Calculated properties

HSE06 run on Na2HgSiSe4 (I-42m) finished: density = 5.020 g/cm³, mean distance to the nearest neighbour = 2.557 Å, lattice constant a = 7.608 Å, lattice constant c = 6.750 Å, mean distance from the Na site to its 14 nearest neighbours = 3.455 Å
r2SCAN run on LiTiTe2 (P-3m1) finished: density = 5.380 g/cm³, mean distance to the nearest neighbour = 2.859 Å, lattice constant a = 4.003 Å, lattice constant c = 6.896 Å, mean distance from the Ti site to its 6 nearest neighbours = 2.833 Å